Simulation summary

* monoclinic AlPd<sub>2</sub>La<sub>2</sub> (C2/c, No. 15): Meep, on r2SCAN contrast of the mask's dense lines 93.3 %, mask's difference in best focus between two pitches 12.5 nm
* rhombohedral Mg<sub>2</sub>SeS (R-3m, No. 166), temperature: 600, bands: hse06, carriers: electrons, doping: 19: phonons at Γ and the response to a field (r2SCAN+rVV10) static permittivity, as AMSET was given it 15.3, polar phonon's effective energy 45 meV
* orthorhombic yttrium monoaluminate (Pnma, No. 62): HSE06 energy of formation -3.47 eV per atom [experiment: formation enthalpy -1813.4 kJ/mol (perovskite, 298 K)]
* tetragonal Ga<sub>2</sub>CuAsS<sub>2</sub> (I-4m2, No. 119): ensemble Monte Carlo (on r2SCAN's valleys corrected by HSE06) mean velocity of electrons over their first 50 nm at 100 kV/cm and 600 K 2.19 10⁷ cm/s, drift velocity of electrons at 100 kV/cm and 600 K 0.59 10⁷ cm/s
* SrGe3 (I4/mmm): r²SCAN energy of formation -0.29 eV per atom
* monoclinic MoNb<sub>2</sub>Ti<sub>3</sub>(012) surface (P2<sub>1</sub>/m, No. 11): r²SCAN work function 4.20 eV
* tetragonal YTe<sub>2</sub>(112) surface (P4/nmm, No. 129): r2SCAN+rVV10 work function 4.02 eV
* tetragonal In<sub>5</sub>CuSe<sub>4</sub>S<sub>4</sub> (P-42m, No. 111): HSE06 net moment 0.00 μB per atom
* rhombohedral Ti<sub>2</sub>MnZnO<sub>6</sub> (R3, No. 146): r2SCAN+U lowest optical vibration at Γ 135 cm⁻¹
* CuAu-ordered GaInP<sub>2</sub>(112) surface: r2SCAN+rVV10 ionization potential 5.47 eV
* monoclinic NiTa<sub>2</sub>As (P2<sub>1</sub>/m, No. 11): r2SCAN, for the best-conducting or the mean polarisation (remark: above a zero of ε1 at 0.85 eV that is too damped to count) energy of the lowest plasmon for the best-conducting or the mean polarisation 21.30 eV
* trigonal InGeTe<sub>3</sub> (P-31m, No. 162): r²SCAN volume 33.5 Å³ per atom
* thiospinel magnesium thiochromite: Boltzmann equation in r2SCAN share of the lattice thermal conductivity that is tunnelling between modes at 300 K by the Boltzmann equation in r2SCAN 1.86 %, mean width of the phonons, as a share of their frequency, at 300 K by the Boltzmann equation in r2SCAN 0.43 %
* B2S3 (P21/c): G₀W₀@r2SCAN, before the exciton theoretical band gap by G0W0, before the exciton 3.56 eV
* Mg3ZnSe4 (P-43m): r²SCAN lattice thermal conductivity along a at 300 K by the Boltzmann equation in r2SCAN 16.26 W/(m K), lattice thermal conductivity along b at 300 K by the Boltzmann equation in r2SCAN 16.26 W/(m K), lattice thermal conductivity along c at 300 K by the Boltzmann equation in r2SCAN 16.26 W/(m K), free path beyond which half of the heat is carried at 300 K by the Boltzmann equation in r2SCAN 132.9 nm, mean lattice thermal conductivity with one isotope of each element at 300 K by the Boltzmann equation in r2SCAN 17.43 W/(m K), share of the heat-carrying phonons' scattering that is by four-phonon collisions in r2SCAN at 300 K 14.7 %
* monoclinic ScVO<sub>8</sub>Te<sub>2</sub> (P2<sub>1</sub>/c, No. 14): phonons at Γ and the response to a field (r2SCAN) static permittivity, as AMSET was given it 11.1, polar phonon's effective energy 44 meV